Calculated properties

We ran GGA-PBEsol on monoclinic Ag3Ta5 (C2/m, monoclinic) (biaxially strained by -0.8% in the (010) plane) and found that its density of states within about 0.2 eV of the Fermi level is 0.843 states/eV per atom, its energy relative to the unstrained cell is 2.400 meV/atom and its mean in-plane stress, positive in tension is -2.607 GPa.
When Ruddlesden–Popper Sr3V2O7 (I4/mmm) is calculated with BEEF-vdW, the calculated band gap is 0.0 eV.